First-principles data

[r2SCAN] wurtzite ZnO, Mo on the Zn site, net charge +4 e: separation between the molybdenum atom and each of its 4 nearest oxygen atoms = 1.79 Å